Simulation summary

rhombohedral MgVO2 [R-3m]; PBEsol+U; highest LO frequency of the IR-active modes 665 cm⁻¹
beta-molybdic oxide; DFT (r2SCAN); highest LO frequency of the IR-active modes 1016 cm⁻¹
triclinic distrontium divanadate (Sr2V2O7) [P-1]; DFT (r2SCAN); highest LO frequency of the IR-active modes 987 cm⁻¹
Ca2CrTaO6 [P21/c]; r2SCAN+U and HSE06; highest LO frequency of the IR-active modes 783 cm⁻¹
monoclinic BaZnIrO5 [C2/c]; r2SCAN and HSE06; highest LO frequency of the IR-active modes 807 cm⁻¹
alpha-cobalt diiodide [P-3m1]; r2SCAN+U+rVV10 and PBEsol+U; highest LO frequency of the IR-active modes 176 cm⁻¹
cubic ZnIr2S4 [Fd-3m]; DFT (r2SCAN); highest LO frequency of the IR-active modes 360 cm⁻¹
teepleite (Na2[B(OH)4]Cl); DFT (r2SCAN); highest LO frequency of the IR-active modes 3707 cm⁻¹